crystal; case; theory; remark; log10 k (k in s⁻¹) at 200 °C; log10 k (k in s⁻¹) at 300 °C; log10 k (k in s⁻¹) at 400 °C
boron outdiffusion at the molybdenum (110) surface; 1.8 B atoms/nm², from its most stable site up to 2.15 Å deep to that on the surface; BEEF-vdW + harmonic transition-state theory on rescaled rev-vdW-DF2 geometries and vibrations; not checked against measurements; 8.4; 9.2; 9.8